DFT results

Within r2SCAN+rVV10, the (001) face of Tl₅Cu₄Sc₁₀S₂₀ [#63] is found to have a surface energy σ of 0.60 J/m2.
The (120) face of TaReO₆ [#4] was studied in r²SCAN, where its surface energy σ equals 0.71 J/m2.
The (110) face of Bi₂₃MoAs₇Te₂₄Se [#8] was studied in r2SCAN+rVV10, where its surface energy σ equals 0.38 J/m2.
Within r²SCAN, the (011) face of HgSiSe₃ [#62] is found to have a surface energy σ of 0.24 J/m2.